First-principles data

1. In2GaTe2Se (P-3m1): LDA atomic volume 25 Å^3/atom
2. Cd$_{3}$HgS$_{2}$Se$_{2}$ (R3m), [0001], [11-20] shear strain component = +2.25%: Stillinger-Weber (force field) (remark: without LO-TO splitting) maximum zone-center phonon frequency (no LO-TO splitting) 363 cm⁻¹
3. Sc3Pd2Ag (P4/mmm): MACE-MPA-0 (machine-learned potential) (remark: without LO-TO splitting) maximum zone-center phonon frequency (no LO-TO splitting) 192 cm⁻¹
4. Cs2LiInF6 (P-3m1): r2SCAN conduction-band effective mass 0.59 mₑ
5. In$_{3}$GaAlP$_{5}$ (Cm), at a pressure of 6 GPa: r2SCAN+D3(BJ)-ATM calculated VBM–CBM gap 1.7 eV
6. Ag2O3 (Fdd2), +3% uniaxial strain along [001], other dimensions held: PBEsol calculated VBM–CBM gap 0.4 eV
7. Ga$_{4}$NP$_{2}$As (R3m): HSE06 formation enthalpy -0.3 eV atom⁻¹
8. V2Sn3S7Se3 (P3m1): TASK D(E) averaged from about 0.4 eV below to about 0.4 eV above E$_{F}$ 0.346 states/eV per atom, spin polarization near E$_{F}$ 81.14 %, maximum atom-resolved spin moment 1.764 μB
9. NaNiO$_{2}$ (P2$_{1}$/c), [100], [010] shear strain component = +1.5%: PET-OMat-S (machine-learned potential) softest optical mode frequency at q = 0 (negative if unstable) 138.1 cm⁻¹
10. Co$_{5}$AlIn$_{2}$ (I4/mmm): r2SCAN atomic volume 13 Å^3/atom
11. RbCsHg$_{2}$As$_{2}$ (P-3m1): r2SCAN calculated VBM–CBM gap 0.0 eV
12. Au4InPd7 (P-43m): OFR2 D(E) averaged from about 0.4 eV below to about 0.4 eV above E$_{F}$ 1.184 states/eV per atom
13. ordered Hg$_{0.75}$Zn$_{0.25}$S (Amm2), at a pressure of 2 GPa: PBEsol atomic volume 23 Å^3/atom
14. BaPBiO$_{6}$ (P312): r2SCAN+D3(BJ)-ATM (remark: doubtful) hole effective mass (harmonic mean over directions) 4.919 mₑ
15. Ta$_{3}$W$_{2}$Mo (Cmmm): PET-OMat-S (machine-learned potential) compression modulus 232 GPa
16. Cu$_{2}$TiBr$_{6}$ (R-3): LDA (remark: doubtful: it includes the strain energy of another functional's geometry) formation enthalpy -1.0 eV atom⁻¹